First-principles data

Formula  Symmetry  System  Method  Total magnetization of the cell [μ_B]  Largest atomic spin magnetic moment [μ_B]
Bi$_{2}$YO$_{4}$Cl  P4/mmm  S replacing Cl, 1 in 4  DFT (r2SCAN)  1  0.360
AlMn$_{2}$As  P2$_{1}$  Si replacing Al, 12.5% Si  DFT (PBE)  30.56  2.260